Sc₂LuAl₃O₉ (#65) was studied in GGA-PBE, where its hole effective mass (harmonic mean over directions) equals 0.728 m₀.